Relaxed structures from a DFT study of the reaction SiH3CH3* → SiH2CH3* + H* on Si-terminated TaSi2(10-12) precovered with 7.9 CH3O per nm²

They can include metastable forms and reference structures, such as a clean host or a free molecule. Learned potentials proposed many of the starting structures, and made any amorphous part.

A slab (C12H36O12Si60Ta27), relaxed in rev-vdW-DF2 with the first 45 atoms held:
147
Lattice="14.3049 0 0 -4.6427 10.6756 0 0 0 25" pbc="T T F"
Si 10.787 1.638 6
Si 6.519 2.264 6.038
Si -0.298 5.197 6
Si 9.74 5.822 6.038
Si 2.923 8.755 6
Si -1.344 9.381 6.038
Si 13.721 0.529 6.488
Si 2.636 4.087 6.488
Si 5.857 7.646 6.488
Ta 8.317 0.564 6.88
Si 4.068 1.101 6.86
Ta 11.538 4.123 6.88
Si 7.289 4.66 6.86
Ta 0.454 7.681 6.88
Si 10.509 8.218 6.86
Ta 0.257 3.004 7.31
Ta 3.478 6.563 7.31
Ta 6.698 10.121 7.31
Ta 1.67 0.107 7.74
Ta 4.891 3.665 7.74
Ta 8.112 7.224 7.74
Si 9.069 3.049 7.759
Si -2.015 6.607 7.759
Si 1.205 10.166 7.759
Si 12.182 1.921 8.132
Si 1.098 5.48 8.132
Si 4.319 9.038 8.132
Si 6.761 2.045 8.581
Si 2.493 2.671 8.62
Si 9.981 5.604 8.581
Si 5.714 6.229 8.62
Si -1.103 9.162 8.581
Si 8.935 9.788 8.62
Si 9.695 0.936 9.069
Si -1.389 4.494 9.069
Si 1.831 8.053 9.069
Si 0.042 1.508 9.442
Si 3.263 5.067 9.442
Si 6.483 8.625 9.442
Ta 4.291 0.971 9.461
Ta 7.512 4.53 9.461
Ta 10.733 8.088 9.461
Ta 10.536 3.411 9.891
Ta -0.548 6.97 9.891
Ta 2.672 10.528 9.891
Si 5.031 3.454 10.332
Ta 0.869 4.047 10.33
Si 8.282 7.026 10.34
Ta 4.083 7.63 10.298
Si -2.836 10.541 10.306
Ta 11.96 0.548 10.353
Si 8.132 2.33 10.664
Si 11.388 5.893 10.701
Si 0.316 9.435 10.68
Si 12.827 3.129 11.149
Si 2.702 2.438 11.243
Si 5.92 6.012 11.219
Si 9.182 9.556 11.165
Si 4.952 10.201 11.163
Si 1.676 6.645 11.263
Si 5.666 1.386 11.705
Si -2.21 8.422 11.709
Si 8.843 4.943 11.754
Ta 0.279 1.321 11.973
Si 10.22 1.873 11.999
Ta 3.48 4.969 12.011
Ta 6.716 8.505 12.032
Si 2.516 9.051 12.124
Si -0.766 5.466 12.195
Ta 3.315 0.18 12.363
Ta 6.502 3.814 12.429
Ta 9.775 7.351 12.466
Ta 7.932 0.842 12.797
Ta 11.128 4.381 12.77
Ta 0.08 8.023 12.814
Si 4.318 7.525 12.884
Si 1.199 4.208 13.024
Si 12.273 1.816 13.088
Si 7.364 6.377 13.321
Si -3.593 9.77 13.275
Si 4.093 2.751 13.376
Si 8.817 3.119 13.511
Si 0.901 10.374 13.477
Si 8.24 10.008 13.621
O 0.791 2.633 13.652
Si -2.248 6.757 13.729
Si 5.053 9.784 13.75
O 6.444 5.19 14.242
Si 2.619 6.048 14.283
O 8.764 6.565 14.366
O 1.439 7.371 14.495
O 6.729 0.327 14.605
O 9.931 3.957 14.594
O 1.274 4.882 14.705
C 0.704 2.179 15.006
H 1.174 1.188 15.05
O 3.96 2.864 15.076
H -0.36 2.107 15.282
O 8.045 10.06 15.303
H -0.617 4.417 15.432
O -2.357 6.83 15.438
O 5.202 9.374 15.387
C 6.636 4.743 15.59
H 2.496 8.76 15.647
H 3.565 0.909 15.721
H 6.229 1.986 15.743
H 1.231 2.87 15.665
H 7.541 4.117 15.664
C 0.229 5.065 15.691
H -0.109 6.101 15.671
C 8.822 7.082 15.701
C 1.567 8.172 15.691
H -1.734 8.814 15.73
H 0.702 8.847 15.736
O 3.237 5.929 15.823
H 5.026 7.02 15.797
H 9.664 7.778 15.76
C 6.687 0.997 15.863
H 11.01 2.712 15.877
C 10.397 3.627 15.908
H 5.748 4.155 15.86
H 7.889 7.614 15.949
H 9.86 0.66 16.115
C 3.674 1.942 16.107
H -4.313 10.101 16.069
H 7.72 1.114 16.211
H 11.002 4.477 16.26
H 6.733 5.604 16.261
C -1.986 7.897 16.295
H 8.993 6.249 16.403
C 8.94 10.259 16.372
C 4.26 6.644 16.49
C 5.259 10.287 16.463
H 6.114 0.393 16.586
H 2.748 2.229 16.628
H 9.534 3.473 16.579
H 1.571 7.522 16.578
H 0.643 4.803 16.677
H 13.481 0.604 16.782
H 4.478 1.964 16.859
H -1.121 7.609 16.92
H 3.842 7.515 17.023
H -2.827 8.127 16.974
H 6.202 10.145 17.015
H 4.716 5.972 17.232
H 8.701 9.546 17.181
H 4.414 10.107 17.152
